Calculated properties

a 4-atom Ni cluster on TiN(111), with a full layer of NH in the places of the next N, lowest flat-lying form by r2SCAN+rVV10 (remark: an idealized termination) -> shortest Ni-Ni distance within the cluster 2.44 Å, shortest distance to a surface N atom 1.86 Å, net Bader charge on the cluster 1.64 e, net Hirshfeld spin moment on the cluster 1.2 μB, adhesion energy against the free cluster frozen in this shape (positive if bound) 7.94 eV